At the r²SCAN, harmonic level, PtLa2BaO5 (P4/mbm) (element: Ba) shows a single-axis r.m.s. atomic displacement √⟨u²⟩ of Ba at T = 298 K (r2SCAN meta-GGA) of 0.103 angstrom.
At the r²SCAN, harmonic level, HgBaSbH (P3m1) (element: Ba) shows a single-axis r.m.s. atomic displacement √⟨u²⟩ of Ba at T = 298 K (r2SCAN meta-GGA) of 0.120 angstrom.